First-principles data

Within rSCAN, a sheet of Mo2Se3Te (remark: doubtful) is found to have a conduction band minimum below the vacuum level of 4.28 eV.
A sheet of Sb2S3 (on the lattice of Sb2Se3) was studied in LDA, where its conduction band minimum below the vacuum level equals 4.91 eV.
A 2D sheet of MoSeTe (in-plane ε<sub>xx</sub> = ε<sub>yy</sub> = +2.4%) was studied in AM05 (remark: doubtful), where its conduction band minimum below the vacuum level equals 4.51 eV.
Within r²SCAN, a 2D sheet of Y<sub>2</sub>MgH<sub>8</sub> is found to have a conduction band minimum below the vacuum level of 3.88 eV.
A 2D sheet of AsI<sub>3</sub> (in-plane ε<sub>xx</sub> = ε<sub>yy</sub> = +2%) was studied in PBE+D3(BJ), where its conduction band minimum below the vacuum level equals 4.05 eV.
Within LAK, a 2D sheet of ordered Sb<sub>2</sub>S<sub>1.5</sub>Te<sub>1.5</sub> (in-plane ε<sub>xx</sub> = ε<sub>yy</sub> = +1%) (remark: doubtful) is found to have a conduction band minimum below the vacuum level of 5.00 eV.
Within PBE0@PBE, a 2D sheet of PbP is found to have a conduction band minimum below the vacuum level of 4.16 eV.
A 2D sheet of ordered In<sub>0.5</sub>Ga<sub>0.5</sub>Se was studied in PBE (remark: doubtful), where its conduction band minimum below the vacuum level equals 4.57 eV.
Within PBEsol, a 2D sheet of Bi<sub>2</sub>S<sub>3</sub> (in-plane ε<sub>xx</sub> = ε<sub>yy</sub> = -1%) is found to have a conduction band minimum below the vacuum level of 5.21 eV.
Within HSE06@PBE, a 2D sheet of Sb<sub>2</sub>SeTe<sub>2</sub> is found to have a conduction band minimum below the vacuum level of 4.21 eV.
A 2D sheet of GaSbSeTe<sub>2</sub> was studied in r²SCAN (remark: doubtful), where its conduction band minimum below the vacuum level equals 4.56 eV.
A 2D sheet of PtHfS<sub>2</sub>Se<sub>2</sub> was studied in SCAN (remark: doubtful), where its conduction band minimum below the vacuum level equals 5.07 eV.
Within HSE06@PBE, a 2D sheet of SnSeS is found to have a conduction band minimum below the vacuum level of 4.98 eV.
A 2D sheet of Ga<sub>5</sub>InTe<sub>6</sub> (in-plane ε<sub>xx</sub> = ε<sub>yy</sub> = +2.4%) was studied in LDA, where its conduction band minimum below the vacuum level equals 3.88 eV.
Within PW91+U, a 2D sheet of NiCl<sub>2</sub> is found to have a conduction band minimum below the vacuum level of 4.57 eV.
Within HSE06, a sheet of Al2SeS (-1.5% biaxial strain in its plane) (remark: doubtful) is found to have a conduction band minimum below the vacuum level of 3.89 eV.